1. LaTiFe4Si4 (C2/m): PBE mean Ti-site bond distance (CN = 16) 3.027 Å